Relaxed structures from a DFT study of N on O's site near the interface of amorphous HfO2 on amorphous InGaZn4O7

They can include metastable forms and reference structures, such as a clean host or a free molecule. Learned potentials proposed many of the starting structures, and made any amorphous part.

A periodic cell (Ga22Hf80In22NO313Zn88, charge +2, net moment 1 μB), relaxed in HSE06:
526
Lattice="11 11 0 -11 11 0 0 0 26.5684" pbc="T T T"
O -6.473 8.561 0.063
O 4.446 8.633 0.061
Zn 9.841 11.894 0.115
O -1.068 20.828 0.098
O -0.007 18.132 0.452
O 2.984 6.475 0.609
O -0.009 7.113 0.563
O 3.022 17.441 0.589
In 1.364 2.562 0.817
O -4.152 8.994 0.895
O -1.26 9.494 0.911
In 1.458 13.517 0.88
O 6.773 8.992 0.975
O -8.944 9.952 1.039
Zn 0.148 10.806 1.027
Zn -3.626 7.119 1.095
Zn -3.64 18.114 1.087
O 1.929 10.003 1.233
O -4.82 5.59 1.269
O -4.834 16.551 1.288
O 1.339 4.517 1.424
Zn -7.991 8.351 1.368
Zn 2.877 8.365 1.357
Zn -5.118 12.79 1.377
N -1.369 20.584 1.389
O -5.81 10.967 1.514
O 5.228 11.025 1.527
Zn 5.753 12.921 1.508
O 1.316 15.485 1.51
In -2.978 10.534 1.594
O -0.475 1.807 1.774
In 7.772 10.617 1.848
Zn 4.406 5.983 1.97
O -0.16 12.583 2.023
Zn 4.401 16.904 1.967
Zn -7.696 11.076 2.077
Zn 3.331 11.068 2.112
Zn -0.839 7.903 2.195
Zn -0.811 18.821 2.199
O -3.215 12.454 2.291
O -8.546 12.817 2.447
Zn -5.406 9.163 2.461
O 7.565 12.575 2.508
O 2.602 12.848 2.503
O -5.71 14.237 2.506
O 5.186 14.461 2.523
Zn 5.489 9.088 2.55
O -2.214 4.223 2.707
Zn -4.182 4.456 2.74
O -2.151 15.118 2.684
Zn -4.149 15.341 2.686
Ga -1.859 2.466 2.812
O -2.593 7.28 2.802
O -6.71 7.809 2.802
O 4.159 7.787 2.839
Ga -1.725 13.366 2.772
O -2.592 18.203 2.793
Zn 1.432 5.197 3.185
Zn 1.431 16.202 3.265
O 3.42 5.411 3.608
O -3.956 9.98 3.58
Zn 0.862 1.869 3.674
O 0.079 6.515 3.667
O 6.934 9.893 3.698
Zn 0.95 12.838 3.733
In -7.349 14.185 3.691
O 3.388 16.497 3.659
O 0.073 17.53 3.653
In 3.648 14.245 3.797
O -0.747 9.181 3.934
O -7.087 10.584 3.942
O 3.937 10.562 3.975
In -2.03 16.674 4.14
O -0.79 20.14 4.073
In -2.015 5.749 4.16
O -1.048 1.89 4.448
O 1.655 3.541 4.39
Zn 8.223 8.63 4.445
Zn -5.284 11.229 4.357
Zn 5.702 11.242 4.44
Zn -2.8 8.702 4.453
O -1.067 12.876 4.503
O 1.664 14.54 4.456
Ga 3.681 18.164 4.495
Ga 3.571 7.038 4.594
O 2.155 8.353 4.588
O -3.99 15.858 4.597
O 2.177 19.353 4.597
O -3.983 4.921 4.654
Zn -0.884 10.944 4.738
Zn 10.124 10.939 4.742
Ga 0.373 7.949 4.793
Ga 0.39 18.927 4.833
O -6.059 13.084 5.008
O 4.976 13.108 5.029
O -9.762 11.332 5.091
O 1.253 11.31 5.107
Ga 2.707 10.03 5.171
Ga -8.301 10.065 5.16
Zn -4.706 14.362 5.503
Zn 6.326 14.397 5.528
O -2.746 7.214 5.695
O -5.977 7.431 5.694
O 5.005 7.412 5.675
O -2.794 18.153 5.696
Zn 1.012 4.684 5.898
O -0.992 4.966 5.862
O -1.024 15.939 5.86
Zn 0.964 15.652 5.973
Zn -1.459 3.069 6.107
Zn -4.517 6.18 6.129
O -2.123 10.418 6.123
O 8.871 10.481 6.142
Zn -1.485 14.041 6.107
Zn -4.546 17.143 6.059
O 2.349 6.081 6.273
O -5.015 10.881 6.35
O 5.961 10.883 6.416
O 2.219 17.019 6.446
O 0.059 7.925 6.594
O 0.02 18.905 6.622
Ga 1.163 1.351 6.66
Ga 1.156 12.337 6.671
O -3.279 13.423 6.729
O 7.741 13.447 6.734
Zn -5.673 9.024 6.765
Zn 5.329 8.99 6.76
Zn -6.37 12.313 6.76
Zn 4.638 12.348 6.787
O 0.419 2.99 6.924
O 3.272 9.52 6.883
O -7.675 9.618 6.855
Ga -3.348 11.516 6.933
O -5.66 15.537 6.902
O 5.317 15.527 6.921
Ga 7.64 11.541 6.964
O 0.399 13.962 6.956
In -1.557 6.565 7.342
In -1.592 17.544 7.338
Zn -0.846 9.561 7.374
O 2.827 12.142 7.417
O -8.178 12.186 7.426
Zn -0.87 20.572 7.356
Zn 3.673 5.295 7.501
Zn 3.652 16.279 7.511
Zn 1.963 7.647 7.571
O 0.134 0.266 7.738
O 0.113 11.264 7.739
Zn 1.838 18.517 7.69
O -3.395 5.537 7.991
O -3.378 16.507 8.038
O -4.672 8.349 8.352
O 6.31 8.345 8.365
In -4.441 14.666 8.435
In 6.549 14.681 8.45
Ga -8.346 10.449 8.46
Ga 2.646 10.459 8.481
O -5.775 13.032 8.496
O 5.226 13.038 8.518
Zn 0.628 3.878 8.731
O -3.319 11.263 8.743
Zn 0.623 14.885 8.748
O -0.326 16.587 8.743
O -1.652 19.398 8.75
O -0.358 5.55 8.751
O -1.628 8.383 8.759
O 7.681 11.278 8.768
O 2.592 4.15 8.905
O 3.468 6.889 8.87
O 1.463 9.074 8.865
O 2.585 15.128 8.95
O 3.481 17.878 8.905
O 1.474 20.052 8.86
Zn 3.302 13.346 9.237
Zn -7.696 13.353 9.217
Ga 0.268 0.904 9.469
Zn -6.375 8.346 9.453
Zn 4.607 8.354 9.475
Ga 0.236 11.915 9.466
In -4.254 6.464 9.626
O -6.793 10.246 9.573
O 4.181 10.257 9.603
Zn -5.245 11.53 9.577
Zn 5.727 11.543 9.626
In -4.282 17.454 9.635
In 7.663 9.344 9.805
In -3.308 9.351 9.804
O -8.935 11.739 9.842
O 2.037 11.772 9.846
O -0.325 13.582 9.837
O -0.241 2.577 9.882
O -5.67 15.896 10.041
O 5.363 15.899 10.048
In -0.085 8.928 10.289
In -0.112 19.919 10.256
O -0.899 10.86 10.39
O 10.136 10.858 10.406
Zn -2.751 12.366 10.442
Zn 8.251 12.363 10.436
O -3.646 14.129 10.415
O 7.371 14.13 10.408
In 3.287 5.495 10.461
Ga -0.731 5.905 10.488
In 3.318 16.486 10.475
Ga -0.74 16.916 10.477
O -2.576 6.113 10.902
O -4.928 7.994 10.854
O 6.04 7.989 10.867
O -2.584 17.116 10.896
O 0.513 7.119 11.071
O -4.102 10.994 11.091
O 6.904 10.988 11.099
O -6.955 13.1 11.059
O 4.074 13.094 11.059
O 0.494 18.139 11.078
Zn -5.441 14.346 11.367
Zn 5.581 14.346 11.377
O -2.087 8.864 11.495
In -7.609 10.991 11.511
In 3.321 10.994 11.544
O -2.097 19.863 11.486
Zn -2.574 4.262 11.651
O -0.573 4.544 11.748
Zn -2.587 15.268 11.654
O -0.582 15.565 11.732
Zn -0.199 2.611 11.847
Zn -0.229 13.641 11.793
O -9.334 9.819 11.933
O 1.59 9.825 11.944
O 2.295 4.577 12.098
O 3.699 6.907 12.082
Zn 2.05 7.974 12.145
O 2.291 15.626 12.102
O 3.727 17.903 12.091
Zn 2.072 18.955 12.114
Zn -1.596 10.621 12.239
Zn 9.378 10.614 12.231
O -1.915 12.611 12.298
O 9.09 12.61 12.284
Zn 2.761 13.7 12.422
Ga -5.825 7.966 12.544
Zn -8.24 13.647 12.482
Zn -2.707 18.376 12.55
Zn -2.729 7.394 12.563
Ga 5.153 7.959 12.582
O -6.281 9.739 12.577
O 4.707 9.752 12.578
Zn -4.637 10.795 12.948
Zn 6.366 10.787 12.944
O 1.035 12.859 12.995
Zn 0.578 5.471 13.074
Zn 0.551 16.504 13.083
O 1.006 1.802 13.158
O -5.843 15.019 13.166
O 5.151 15.031 13.164
O 6.53 7.031 13.433
O -4.501 7.056 13.463
O -7.237 11.95 13.472
O 3.731 11.966 13.467
O -2.817 4.115 13.579
Zn 3.516 5.136 13.589
Zn -9.934 10.806 13.575
O -2.81 15.115 13.587
Zn 3.5 16.166 13.61
Zn 1.028 10.896 13.698
O 1.378 7.16 13.762
O -4.445 12.622 13.796
O 6.548 12.626 13.764
Ga 8.271 13.283 13.848
O 1.406 18.214 13.762
O -1.466 6.69 13.887
O -0.812 10.002 13.884
Ga -2.722 13.284 13.864
O -1.429 17.669 13.874
O -0.775 21.008 13.858
Zn -4.518 5.094 14.015
Zn -4.511 16.078 14.03
Zn -0.266 8.152 14.313
O -3.857 9.613 14.308
O 7.192 9.608 14.283
Zn -0.266 19.152 14.331
O 2.99 3.207 14.449
O 2.981 14.241 14.427
Zn 4.088 10.303 14.621
O -0.029 4.33 14.682
O 4.533 8.261 14.723
Zn -6.954 10.322 14.664
Hf -6.156 13.259 14.708
Hf 4.828 13.253 14.669
O -0.038 15.305 14.653
O -6.537 8.326 14.796
O 2.188 9.784 14.895
O -8.914 9.957 15.039
Hf 1.159 13.723 14.996
Hf 1.159 2.788 15.09
O -1.707 12.534 15.193
O 9.303 12.527 15.156
Hf -1.721 5.299 15.355
O 3.157 5.836 15.38
Hf 2.575 7.776 15.382
Hf -2.281 10.353 15.382
Hf 8.77 10.356 15.372
Hf -1.691 16.283 15.362
O 3.113 16.838 15.42
Hf 2.548 18.781 15.437
Hf 6.531 7.874 15.503
O -3.731 5.926 15.636
Hf -4.524 7.876 15.565
O 0.961 11.902 15.631
O -3.692 16.933 15.635
O 4.814 11.719 16.021
O -5.786 14.835 16.002
O 5.152 14.812 16
O 0.648 7.989 16.139
O -2.553 8.374 16.127
O -6.233 11.743 16.075
O 0.624 18.894 16.143
O -2.498 19.367 16.095
O -2.773 3.792 16.243
O 0.849 1.269 16.275
O -2.756 14.788 16.259
O -0.764 10.025 16.62
O -3.475 11.483 16.573
O 7.591 11.459 16.585
O -0.702 21.019 16.589
O 1.869 14.331 16.819
O 1.956 3.515 16.853
Hf 1.302 10.296 16.864
O 5.362 6.543 17
O -5.631 6.576 17.035
O 5.905 9.1 17.004
Hf -9.684 10.373 17.013
Hf 3.513 4.783 17.079
O -1.162 6.055 17.133
O -5.147 9.108 17.073
Hf 3.433 15.641 17.051
O -8.143 8.785 17.241
O 2.908 8.771 17.178
Hf -2.241 13.068 17.227
Hf 8.799 13.093 17.204
O -1.179 17.037 17.17
Hf -4.379 4.717 17.384
Hf -0.911 8.068 17.435
Hf -4.344 15.723 17.38
Hf -0.902 19.057 17.439
Hf -5.155 11.068 17.713
Hf 5.884 11.075 17.671
O -0.706 3.515 18.042
O 1.971 11.69 18.087
O -0.713 14.506 18.06
Hf -6.564 7.917 18.237
Hf 4.496 7.948 18.163
O -0.856 1.03 18.345
O -0.83 12.037 18.312
O 7.266 13.813 18.299
O -3.709 13.876 18.347
O 2.982 17.186 18.266
Hf 0.994 2.282 18.386
O 3.03 6.258 18.373
O -8.943 11.593 18.411
Hf 0.943 13.295 18.517
O 4.896 15.232 18.473
O -6.056 15.269 18.479
O 0.332 9.392 18.634
O -3.285 5.795 18.744
O 0.308 20.408 18.65
O -3.299 16.845 18.798
O -2.22 8.662 18.919
O -2.245 19.657 18.907
O -6.337 9.888 19.019
O 4.746 9.88 18.955
O 7.483 11.228 19.05
O -3.489 11.263 19.027
Hf -1.408 5.095 19.171
O -5.867 12.479 19.238
O 5.119 12.468 19.225
O 2.337 14.761 19.24
Hf -1.416 16.067 19.191
O 2.337 3.764 19.291
O 0.36 6.84 19.355
O 0.394 17.89 19.377
Hf -1.61 10.589 19.574
Hf 9.377 10.602 19.562
O -5.299 7.432 19.813
O 5.638 7.417 19.816
Hf -6.769 14.227 20.046
Hf 1.918 16.667 20.028
Hf 1.875 5.637 20.105
Hf 4.199 14.196 20.07
Hf -3.316 18.617 20.235
O -2.352 3.612 20.341
Hf -3.291 7.671 20.287
Hf -3.776 12.966 20.321
Hf 7.209 12.953 20.29
Hf 1.156 19.757 20.33
Hf 1.083 8.725 20.351
O -2.318 14.624 20.397
O 2.903 18.592 20.447
O 0.606 2.057 20.466
O 0.677 12.948 20.525
O 2.435 10.253 20.598
Hf -6.632 10.948 20.636
Hf 4.388 10.937 20.57
O -0.059 4.676 20.748
O 2.744 7.532 20.724
O -0.009 15.633 20.694
O -1.996 12.097 20.848
O -1.969 6.387 20.918
O 8.975 12.09 20.874
O -1.918 17.42 20.916
O -0.047 21.384 21.02
O -8.559 10.213 21.085
O -0.082 10.302 21.062
O -5.068 14.407 21.096
O 5.91 14.379 21.104
O 3.625 4.983 21.216
O 3.362 12.624 21.203
O -7.608 12.683 21.182
O 3.612 15.981 21.158
O -2.593 9.504 21.296
O 8.404 9.495 21.288
O -4.821 11.494 21.436
Hf -1.001 2.737 21.53
O 6.18 11.499 21.46
Hf -0.944 13.675 21.547
Hf -6.244 7.387 21.638
Hf 4.72 7.337 21.657
Hf -9.394 11.918 21.83
O -6.198 9.408 21.929
O 4.771 9.404 21.892
Hf 1.622 11.66 21.858
O 0.196 19.122 22.039
O 0.022 7.939 22.066
O 6.762 7.944 22.121
O -4.213 7.957 22.151
O 1.439 16.95 22.249
O 1.444 5.845 22.348
Hf -0.733 5.88 22.448
Hf -0.711 16.788 22.402
O -5.202 5.872 22.576
O 5.799 5.868 22.642
Hf 9.895 9.933 22.736
Hf -4.317 10.013 22.702
Hf 6.663 9.981 22.68
O -3.132 13.496 22.661
O 7.874 13.53 22.679
O -0.179 1.158 22.927
O 1.849 3.036 22.906
Hf -1.038 9.844 22.876
O -0.116 12.146 22.937
Hf 6.558 15.079 22.938
O 1.811 14.297 23.028
Hf -4.418 15.044 22.954
Hf 2.982 4.588 23.124
O 1.634 9.722 23.071
Hf 3.031 15.726 23.107
O -0.626 3.889 23.202
O -0.664 14.903 23.161
O 3.569 18.194 23.278
O -2.651 5.47 23.411
O 3.638 7.281 23.377
Hf 1.617 7.684 23.434
O -2.663 16.481 23.419
Hf 1.516 18.611 23.537
O -2.645 10.864 23.57
O 8.322 10.892 23.571
O -6.332 14.453 23.604
O 4.663 14.497 23.643
O -2.094 19.297 23.71
O -2.071 8.238 23.777
O -8.72 11.636 23.84
O 2.354 11.991 23.84
Hf -3.806 7.069 24.075
Hf -3.847 18.059 24.051
O -5.215 11.551 24.216
O 5.794 11.609 24.291
O 0.237 20.427 24.324
Hf 0.577 2.429 24.446
O -0.038 17.618 24.384
O 0.041 6.706 24.498
O -4.842 8.87 24.48
O 6.183 8.918 24.494
Hf 0.594 13.446 24.489
Hf -3.2 12.497 24.636
Hf 7.659 12.523 24.579
O 2.544 5.603 24.835
O -0.192 9.694 24.804
Hf -6.92 12.827 24.799
O 2.411 16.749 24.807
Zn -1.814 4.154 24.867
Hf 4.047 12.914 24.877
O 7.241 14.593 24.943
Zn -1.819 15.12 24.877
O -3.773 14.573 24.95
Hf 1.888 10.404 25.094
O -1.414 13.098 25.08
O 2.381 19.466 25.139
O -1.482 2.05 25.161
O -5.336 6.076 25.162
O 5.675 6.13 25.233
O 2.174 8.355 25.274
Hf -7.007 7.129 25.417
O 2.413 2.812 25.526
Hf 3.965 7.134 25.454
Hf -1.087 19.045 25.474
Hf -9.089 10.395 25.577
O 0.04 4.066 25.722
Hf -1.091 8.092 25.658
O 2.442 13.937 25.66
O 0.024 15.094 25.736
O 3.747 11.042 25.755
O -7.213 11.076 25.835
O -2.759 6.994 25.902
O -2.746 18.045 25.881
O 0.717 0.986 26.041
Hf -5.339 10.17 26.04
Hf 5.652 10.187 26.083
O 0.848 11.913 26.062
Zn -5.064 15.387 26.234
Zn 5.982 15.415 26.244
Hf 1.13 5.666 26.345
O -3.656 11.395 26.311
O -5.864 13.582 26.289
O 7.489 11.423 26.373
O 5.181 13.615 26.351
Hf 1.134 16.601 26.43
